DFT results

1. IrRu<sub>2</sub> (P-6m2, #187): HISS (remark: without LO-TO splitting) highest Γ-point phonon frequency 272 cm⁻¹
2. Au<sub>4</sub>CaP<sub>2</sub> (R-3m, #166): DFT-PBEsol cell volume per atom 18.3 A^3/atom
3. PdNi2AuSn2 (Cmmm): DFT-PBEsol cell volume per atom 17.4 A^3/atom
4. Al<sub>4</sub>InP<sub>2</sub>N<sub>3</sub> (R3m, #160): DFT-PBEsol second-order elastic constant C<sub>44</sub> 42.77 GPa, VRH Poisson's ratio 0.311, empirical-model Hv 7.803 GPa, polycrystalline P-wave velocity 7.221 km s⁻¹, aggregate shear-wave velocity V<sub>S</sub> 3.780 km s⁻¹, Debye characteristic temperature from elastic data 510.4 K
5. GaPbCsCl<sub>6</sub> (P312, #149): DFT-r2SCAN (remark: doubtful) directionally averaged hole effective mass (harmonic mean) 8.101 m_e
6. Nb<sub>2</sub>Sc<sub>5</sub>O<sub>12</sub> (C2/m, #12): DFT-PBEsol compression modulus 168 GPa
7. Ti4S5Te3 (P3m1): BEEF-vdW cell volume per atom 24.1 A^3/atom
8. CuPdLa<sub>2</sub> (Fm-3m, #225): MACE-MPA-0 (machine-learned potential) cell volume per atom 24.8 A^3/atom
9. ordered Si<sub>0.3</sub>Ge<sub>0.7</sub> (R3m, #160), -2% biaxial strain parallel to (0001): DFT-r2SCAN cell volume per atom 21.2 A^3/atom
10. W2PtPd3 (Pmm2): BLYP cell volume per atom 15.9 A^3/atom
11. NbLiNa<sub>2</sub>S<sub>4</sub> (P-42m, #111): DFT-PBEsol modulus of rigidity (Hill average) 4.42 GPa, Young's modulus (Voigt–Reuss–Hill average) 11.51 GPa, second-order elastic constant C<sub>11</sub> 24.83 GPa, second-order elastic constant C<sub>12</sub> 2.43 GPa, second-order elastic constant C<sub>13</sub> 1.78 GPa
12. Al<sub>2</sub>ScRb<sub>3</sub>Sb<sub>3</sub>H<sub>3</sub> (R3, #146): DFT-PBEsol formation enthalpy -0.36 eV per atom
13. InCrHf<sub>2</sub> (Cmmm, #65): HSEsol DOS within ~0.4 eV of E<sub>F</sub> 0.404 states/eV per atom
14. LiYSSe (R3m): DFT-HSE06 calculated lowest direct bandgap 3.791 eV
15. MoCr<sub>2</sub>Nb<sub>2</sub>Ta (Cmmm, #65), -1.2% biaxial strain parallel to (010): DFT-HSE06 wavenumber of the lowest-lying optical phonon at the Brillouin zone centre (negative if imaginary) 76.32 cm⁻¹
16. SnIn<sub>2</sub>ZnO<sub>6</sub> (R3, #146): DFT-r2SCAN directionally averaged hole effective mass (harmonic mean) 2.038 m_e